Simulation summary

Task: estimate the PET-OMat-S (machine-learned potential) result for MnS (R-3m) (fixed MnSe cell).
Answer: highest zone-centre vibration of the computed cell 223.2 cm⁻¹

Task: estimate the DFT (LDA) result for ordered Sn0.75Ge0.25Se (Imma).
Answer: highest zone-centre vibration of the computed cell 149.8 cm⁻¹

Q: What does SevenNet-l3i5 (machine-learned potential) give for In (R-3m) (remark: doubtful: it relaxed to a cell whose proportions differ from the given one's by over 8%)?
A: The highest zone-centre vibration of the computed cell is 79.61 cm⁻¹.

Task: estimate the rigid-ion Morse (force field) result for rock-salt MgO.
Answer: highest zone-centre vibration of the computed cell 689.4 cm⁻¹

Q: What does MACE-MPA-0+D3(BJ) (machine-learned potential) give for Ag2NaPS4 (P-42_1m)?
A: The highest zone-centre vibration of the computed cell is 518.2 cm⁻¹ and the energy relative to the I-42m order is 49.98 meV/atom.

Q: What does DFT-PBEsol give for ZnCoTe2 (P-4m2) ((001) biaxial strain, ε∥ = +3%, ε⊥ = 0)?
A: The highest zone-centre vibration of the computed cell is 220.0 cm⁻¹, the largest spin moment on one atom is 1.771 μB, the energy relative to the unstrained cell is 15.54 meV/atom and the mean in-plane stress, positive in tension is 3.059 GPa.

Q: What does MACE-MPA-0 (machine-learned potential) give for BaSrTiSnO6 (P4/nmm)?
A: The highest zone-centre vibration of the computed cell is 749.7 cm⁻¹.

Q: What does DFT-PBE give for rhombohedral FeF3 (R-3c) (+1.5% biaxial strain in the (0001) plane)?
A: The highest zone-centre vibration of the computed cell is 567.9 cm⁻¹, the largest spin moment on one atom is 3.818 μB, the energy relative to the unstrained cell is 0.503 meV/atom and the mean in-plane stress, positive in tension is 0.378 GPa.
Experimentally, unstrained FeF3 (rhombohedral, R-3c) has an ordered moment of 4.45 μB (for Fe, neutron diffraction).